Calculated properties

DFT (PBEsol) run on Ti (P63/mmc), close-packed steps (A and B in turn) on the (0001) surface, unreconstructed, one layer high, from the vicinal (01-16) surface with terraces 7.5 Å wide, mean of two alternating steps finished: reduction in step energy per period due to relaxation = 40 meV, excess broken bonds over the flat terrace per repeat unit of the step edge (bond length ≤ 3.41 Å) = 2, translational period parallel to the ledge = 2.90 Å, ledge height = 2.30 Å